DFT results

Compound, Symmetry, System, Theory, Remark, Result
ScAlCO, No. 186, carbon vacancy (V_C), HSE, -, transition level above valence band (+2/+1) 1.77 eV; transition level below conduction band (+2/+1) 0.40 eV
Ag₂BeSnSe₄, No. 82, "nitrogen atom occupying a selenium lattice site (N_Se), in the growth that favours it most", r²SCAN+rVV10 with HSE06 band edges, -, formation energy with Fermi level at valence band top (charge 0) 3.44 eV; formation energy with Fermi level at valence band top (charge -1) 3.50 eV
CaF2, Pnma, "O on F's site, site 4c at 0.48 0.25 0.84", r²SCAN with HSE06 band edges, -, unpaired electrons (charge +2) 1; unpaired electrons (charge +1) 0.00; unpaired electrons (charge 0) 1; unpaired electrons (charge -1) 0.00
Al₃BN₄, No. 8, "(010) facet, Al₃BN₄ termination above Al₃BN₄", r²SCAN, -, surface energy 1.87 J/m2
Ta₃AlC₂ MAX phase, -, Ir at infinite dilution, r²SCAN, it replaces Al, heat of solution at saturation 2.75 eV; change of volume 1.5 Å³ per solute atom
NdNiGe₃, No. 65, "(131) facet, NiGe₃ termination above 2 Nd", r²SCAN, -, work function 3.91 eV
LiNbO3-type ZnGeO₃, No. 161, -, r²SCAN, -, energy above hull 81 meV/atom; cohesive energy 4.47 eV/atom; density 6.52 g/cm³
α-Mg₃Bi₂, No. 164, magnesium interstitial (Mgᵢ), r²SCAN+rVV10 with HSE06 band edges, further charges may be stable, transition level above valence band (+2/+1) 0.23 eV; transition level below conduction band (+2/+1) 0.01 eV; transition level above valence band (+1/0) 0.24 eV; transition level below conduction band (+1/0) 0.00 eV
NbVW₂S₈, No. 25, "(010) facet, 2 S termination above NbW", r²SCAN+rVV10, -, work function 6.09 eV
bulk 2H-WSe₂, No. 194, "molybdenum interstitial migration, +1 charge state, unpaired electrons: 5", HSE, -, migration barrier (within the (0 0 1) plane) 0.58 eV
monoclinic ZrO₂, -, carbon-nitrogen pair (C_O–N_O), HSE, C_O–N_O(+7) may not be converged; a level of C_O–N_O may be missing, net spin moment (charge +7) 0 μB
Mg₆SeS₅, No. 12, "(101̄) facet, Mg₆SeS₅ termination above Mg₆SeS₅, from the bulk band edges", HSE, -, electron affinity 2.24 eV
gamma-Si3N4, Fd-3m, P on N's site, HSE, further charges may be stable, transition level above valence band (-1/-2) 4.49 eV; transition level below conduction band (-1/-2) 0.26 eV
schafarzikite-type MgSb₂O₄, -, tellurium atom occupying an antimony lattice site (Te_Sb), r²SCAN with HSE06 band edges, -, unpaired electrons (charge +1) 0.00; unpaired electrons (charge 0) 1; unpaired electrons (charge -1) 0.00; unpaired electrons (charge -3) 0.00
UO₂(SeO₃), No. 11, "(001) facet, Se termination above 2 O, from the bulk band edges", r²SCAN+rVV10, -, ionization energy 7.28 eV
Ag2TeO3, P21/c, "(100) surface, ending in Ag2O over TeO", r²SCAN, -, outer atoms move out from slab middle (Ag) -0.32 Å; outer atoms move out from slab middle (O) 0.05 Å